Relaxed structures from a DFT study of Cd on Ga's site in InGaAs2 (P-4m2); In and Ga in alternate (001) planes (the real alloy is mostly random)

They can include metastable forms, forms that only their symmetry keeps from distorting, and reference structures, such as a clean host or a free molecule. Many lattices were held, and may come from another functional. Learned potentials proposed many of the starting structures, and made any amorphous part.

A supercell with the defect (108 As, 1 Cd, 53 Ga and 54 In atoms, charge -1), relaxed in r2SCAN:
216
Lattice="12.459 -12.459 0 12.459 12.459 0 0 0 17.7673" pbc="T T T"
In 8.306 -4.151 -0.001
In 12.457 -4.159 0.007
In 16.614 -4.159 0.006
In 4.154 -4.141 0.007
In 8.306 8.308 0
In 12.457 8.318 0.007
As 12.332 -10.378 1.55
As 4.281 2.08 1.549
As 8.306 -6.227 1.609
As 12.466 -6.23 1.612
As 16.605 -6.23 1.612
As 4.146 -2.071 1.613
As 8.305 -2.074 1.609
As 12.459 -2.071 1.606
As 16.611 -2.071 1.606
As 20.766 -2.074 1.609
As 8.36 2.078 1.602
As 12.474 2.079 1.602
As 16.597 2.079 1.602
As 20.711 2.078 1.602
As 8.306 6.232 1.609
As 12.46 6.229 1.606
As 16.611 6.229 1.606
As 12.466 10.388 1.613
Ga 6.276 2.073 2.923
Ga 22.795 2.073 2.923
Ga 10.388 -6.239 2.96
Ga 14.535 -6.188 2.995
Ga 6.224 -2.074 2.962
Ga 10.384 -2.079 2.961
Ga 14.535 -2.052 2.963
Ga 18.687 -2.079 2.961
Cd 2.078 2.072 2.967
Ga 10.411 2.073 2.96
Ga 14.535 2.073 2.962
Ga 18.66 2.073 2.96
Ga 6.224 6.22 2.96
Ga 10.384 6.225 2.961
Ga 14.535 6.199 2.963
Ga 18.687 6.225 2.961
Ga 14.536 10.334 2.997
Ga 10.388 10.385 2.962
As 10.384 -8.317 4.309
As 6.229 -4.155 4.314
As 10.383 -4.157 4.314
As 18.688 -4.157 4.314
As 14.535 -4.104 4.32
As 6.227 0.005 4.31
As 10.386 -0.002 4.317
As 14.535 0.012 4.321
As 18.685 -0.002 4.317
As 22.844 0.005 4.31
As 6.228 4.142 4.309
As 14.535 4.136 4.321
As 18.685 4.15 4.317
As 10.386 4.15 4.316
As 10.383 8.304 4.314
As 14.536 8.251 4.32
As 14.536 -8.179 4.377
As 2.077 -0.131 4.378
In 8.315 -8.303 5.915
In 12.464 -8.273 5.928
In 16.607 -8.273 5.928
In 4.153 -4.153 5.927
In 8.306 -4.152 5.923
In 12.459 -4.151 5.925
In 16.612 -4.151 5.925
In 4.147 -0.032 5.93
In 8.297 0 5.916
In 12.458 0 5.926
In 16.613 0 5.926
In 20.774 0 5.916
In 8.297 4.156 5.915
In 12.458 4.155 5.926
In 16.613 4.155 5.926
In 8.305 8.307 5.923
In 12.459 8.306 5.927
In 12.465 12.427 5.93
As 12.461 -10.382 7.51
As 8.305 -6.229 7.534
As 8.307 -2.075 7.534
As 12.459 -2.075 7.535
As 16.612 -2.074 7.535
As 20.764 -2.075 7.534
As 4.151 2.077 7.51
As 8.304 2.079 7.527
As 12.458 2.077 7.534
As 16.613 2.077 7.534
As 20.767 2.079 7.527
As 8.307 6.23 7.534
As 12.459 6.229 7.536
As 16.612 6.229 7.536
As 12.444 -6.213 7.551
As 16.627 -6.213 7.551
As 4.168 -2.091 7.553
As 12.444 10.368 7.553
Ga 10.393 -10.386 8.872
Ga 10.377 -6.222 8.895
Ga 14.535 -6.23 8.885
Ga 6.236 -2.091 8.896
Ga 10.382 -2.078 8.884
Ga 14.535 -2.08 8.886
Ga 18.689 -2.078 8.884
Ga 2.077 2.073 8.866
Ga 6.219 2.073 8.872
Ga 10.379 2.073 8.881
Ga 14.536 2.073 8.884
Ga 18.693 2.073 8.881
Ga 6.235 6.237 8.896
Ga 10.382 6.224 8.885
Ga 14.535 6.225 8.887
Ga 18.689 6.223 8.885
Ga 10.376 10.368 8.896
Ga 14.536 10.375 8.887
As 10.384 -8.31 10.235
As 14.535 -8.311 10.233
As 6.231 -4.164 10.246
As 14.535 -4.153 10.241
As 10.381 -4.148 10.247
As 18.69 -4.147 10.247
As 2.077 0 10.233
As 6.227 -0.001 10.235
As 10.382 -0.001 10.235
As 14.536 -0.003 10.238
As 18.689 -0.001 10.235
As 22.844 -0.001 10.235
As 6.228 4.149 10.235
As 10.382 4.148 10.237
As 14.536 4.149 10.239
As 18.689 4.148 10.237
As 10.38 8.295 10.246
As 14.535 8.299 10.243
In 8.309 -8.306 11.841
In 12.461 -8.307 11.844
In 8.306 -4.151 11.845
In 12.461 -4.154 11.848
In 16.61 -4.154 11.848
In 20.764 -4.151 11.845
In 4.151 -4.148 11.85
In 0.002 0.004 11.845
In 4.151 0.004 11.845
In 8.304 0.003 11.84
In 12.458 0.001 11.844
In 16.613 0.001 11.845
In 20.767 0.003 11.84
In 4.151 4.153 11.844
In 8.303 4.153 11.841
In 12.458 4.156 11.845
In 16.613 4.156 11.845
In 12.46 8.311 11.849
As 8.297 -6.225 13.444
As 8.315 -2.076 13.444
As 20.756 -2.076 13.444
As 8.311 2.079 13.448
As 20.761 2.078 13.448
As 8.315 6.234 13.444
As 12.461 -10.381 13.458
As 12.46 -6.23 13.456
As 16.611 -6.23 13.456
As 4.152 -2.072 13.456
As 12.461 -2.075 13.453
As 16.61 -2.075 13.453
As 4.152 2.078 13.458
As 12.461 2.079 13.452
As 16.611 2.079 13.452
As 12.461 6.232 13.454
As 16.61 6.233 13.454
As 12.46 10.387 13.456
Ga 10.372 -6.226 14.793
Ga 14.535 -6.243 14.817
Ga 2.076 -2.068 14.818
Ga 6.24 -2.084 14.794
Ga 10.385 -2.08 14.804
Ga 14.535 -2.084 14.808
Ga 18.686 -2.08 14.804
Ga 22.831 -2.084 14.794
Ga 2.077 2.074 14.823
Ga 6.234 2.073 14.803
Ga 10.384 2.073 14.803
Ga 14.536 2.073 14.805
Ga 18.688 2.073 14.803
Ga 22.837 2.073 14.804
Ga 6.24 6.232 14.793
Ga 10.385 6.227 14.805
Ga 14.535 6.231 14.809
Ga 18.686 6.227 14.805
As 10.366 -8.293 16.137
As 6.245 -0.017 16.139
As 22.826 -0.016 16.139
As 6.246 4.166 16.137
As 14.535 -8.309 16.18
As 6.229 -4.156 16.157
As 10.383 -4.154 16.156
As 14.535 -4.158 16.163
As 18.688 -4.154 16.156
As 2.077 0.001 16.181
As 10.385 -0.002 16.155
As 14.536 -0.003 16.157
As 18.687 -0.002 16.154
As 10.385 4.151 16.155
As 14.535 4.152 16.156
As 18.686 4.151 16.155
As 10.383 8.303 16.157
As 14.535 8.307 16.164
In 8.304 -8.304 17.763
In 12.425 -8.311 17.76
In 4.185 0.009 17.762
In 8.308 0.002 17.763
In 12.458 0.001 17.763
In 16.613 0.001 17.763
In 20.764 0.002 17.763
In 24.886 0.01 17.763
In 4.187 4.148 17.759
In 8.308 4.155 17.763
In 12.458 4.157 17.764
In 16.613 4.157 17.764
